First-principles data

the study of a defect in HSE06 (with r²SCAN+rVV10's lattice and size correction) run on CdZn₄Te₄Se (No. 44), fluorine replacing tellurium finished: HSE06 defect acceptor level above the VBM = 1.36 eV, min(E_T − E_V, E_C − E_T) for the deepest defect level in HSE06 = 0.68 eV, F donor level below the conduction band minimum (HSE06) = 0.68 eV
the study of a defect in HSE06 (with r²SCAN's lattice and size correction) run on Be₂GeSiN₄ (No. 82), vacancy on the nitrogen sublattice finished: HSE06 defect acceptor level above the VBM = 4.46 eV, ΔE between deepest V_anion level and nearest band edge (HSE06) = 0.78 eV, donor level below the CBM (HSE06) = 0.78 eV